DFT results

Compound & Symmetry & System & measured & Theory & Remark & Result \\
\hline
zinc-blende InSb & F$\bar{4}$3m, No. 216 & interstitial Ru ($\mathrm{Ru_{i}}$) & - & r2SCAN+rVV10 & the spin is unsure; a lower state may be missing; the guest may have taken a host atom's site & number of unpaired electrons in the +1 charge state 1; μ_Ru in the PAW sphere at defect charge state q = +1 0.62 Bohr magnetons \\
hydroxylated α-Al$_2$O$_3$(0001) surface with 15.3 bridging OH groups per nm² & - & C atom (in C12H30HfN3; bonded to 3 H and C; one of 6 alike) of the adsorbed product of the step O-H* + Hf(NEt2)4 → O-Hf(NEt2)3* + HNEt2, adsorbate coverage of 0.73 per nm² & - & r2SCAN+rVV10 & the product may have lower forms & d(C–H) 1.09 Å; internuclear distance of the carbon-carbon bond 1.53 Å; z coordinate relative to the highest non-hydrogen atom of the slab without adsorbate 4.7 Å \\
CoSi (301) & P2$_1$3, No. 198 & outer planes as cut: Si/Si/Si2/Co at depths of 0.0/0.1/0.3/0.6 Å & CoSi (P213): work function = 4.87 eV (polycrystal) & RPBE//rev-vdW-DF2 & not checked against measurements & work function Φ 4.6 eV \\
amorphous SiO$_2$ surface with an OH density of 4.1 nm⁻² & - & reaction O-H* + GeCl4 → O-GeCl3* + HCl, 1.45 nm² slab cell, gas phase at 10 Pa & - & transition-state theory on ωB97M-V//r2SCAN+rVV10 & r2SCAN+rVV10 missed its lab check on sticking probabilities; a higher saddle may lie on the way; one patch of a glass that a learned potential made; the adsorbed and transition states count from slightly different forms of the surface; the slab has a lower form & log10(r$_{net}$ / s⁻¹) per site at 150 °C, competing reactions neglected -6.2; log10(r$_{net}$ / s⁻¹) per site at 250 °C, competing reactions neglected -5.1; log10(r$_{net}$ / s⁻¹) per site at 350 °C, competing reactions neglected -4.3; log10(r$_{net}$ / s⁻¹) per site at 450 °C, competing reactions neglected -3.8 \\
gaseous SiCl2Br2 & - & name: dibromodichlorosilane & - & ωB97X-D3(BJ) & - & ZPE 0.177 eV; lowest harmonic vibrational wavenumber 107 cm-1; highest vibrational frequency in the harmonic approximation 629 cm-1 \\
single Ru adatom at the triangular-microfacet B-type step edge of Ru(0001), Ti-substituted at every third edge site & - & - & - & transition-state theory on PBEsol & the same calculation in r2SCAN+rVV10 missed its lab check on barriers; the adatom is metastable, as it's lower once it enters or rearranges the surface; functionals disagree on its spin; the added element's arrangement is assumed; the prefactor is assumed, and may be tenfold off & single-path rate of adatom descent at the step via atomic exchange at 25 °C 1.7e+09 s⁻¹; single-path rate of adatom descent at the step via atomic exchange at 100 °C 7.9e+09 s⁻¹; single-path rate of adatom descent at the step via atomic exchange at 250 °C 4.6e+10 s⁻¹; single-path rate of adatom descent at the step via atomic exchange at 400 °C 1.2e+11 s⁻¹ \\
tBuOH adsorbed on bare Cu(111) & - & coverage 1.14 × 10¹⁴ cm⁻², molecular state & - & r2SCAN+rVV10 & - & Q$_{Bader}$(adsorbate), net 0.00 e; ΔΦ$_{ads}$ -1.20 eV \\
NiSi(111) slab with Ni/Si termination and a NO adsorbate layer & - & surface cell area 1.16 nm² & - & optB88-vdW//rev-vdW-DF2 & not checked against measurements; the surface itself rearranges; at best metastable in rev-vdW-DF2; the program warned about an electronic state & average binding energy per adsorbate at 13.0 per nm², with negative meaning bound -1.45 eV \\
gas-phase dissociative electron attachment e⁻ + GaMe2(SMe) → GaMe(SMe)⁻ + CH3 & - & - & - & PBE0-D3(BJ)//ωB97X-D3(BJ) & not checked against measurements & thermochemical onset at 0 K 1.56 eV \\
the reaction AlH2(dmap)* → AlH2* + dmap* on Al-terminated θ-CuAl2(001) & - & dmap: 1-dimethylamino-2-propoxide & - & rev-vdW-DF2 & this method missed its lab check; DFT didn't follow the whole path & energy barrier for the surface reaction from the adsorbed initial state 1.29 eV; E$_{TS}$ relative to the gas-phase reactant -0.97 eV \\
Si-I & - & interstitial Ag ($\mathrm{Ag_{i}}$), ground-state configuration in each charge state & - & HSE06 & - & formation energy change ΔE$_{form}$ at the VBM for defect charge +1 and a -1.5% hydrostatic change in cell volume 135 meV; formation energy change ΔE$_{form}$ at the VBM for defect charge +1 and a +1.5% hydrostatic change in cell volume -129 meV; change in defect formation energy at -2% biaxial strain in the (001) plane for charge state +1, with the Fermi level at the VBM 324 meV; change in defect formation energy at +2% biaxial strain in the (001) plane for charge state +1, with the Fermi level at the VBM -48 meV; change in defect formation energy at -1% strain under uniaxial stress along [110], charge state +1, Fermi level at the VBM 125 meV; change in defect formation energy at +1% strain under uniaxial stress along [110], charge state +1, Fermi level at the VBM -13 meV \\
the reaction MoH2Cp2* → MoHCp2* + H* on Mo(110) precovered with 1.7 (Cp) per nm² & - & 1.75 nm² cell & - & harmonic transition-state theory on rev-vdW-DF2 & this method missed its lab check on clean surfaces' barriers; may be too fast, as any rise to the separated fragments isn't counted & decadic logarithm of the forward rate coefficient in s⁻¹ at 200 °C 9.7; decadic logarithm of the forward rate coefficient in s⁻¹ at 300 °C 10.4; decadic logarithm of the forward rate coefficient in s⁻¹ at 400 °C 10.9; log10 of the reactive uptake coefficient at 300 °C, excluding site blocking by the layer 0.0 \\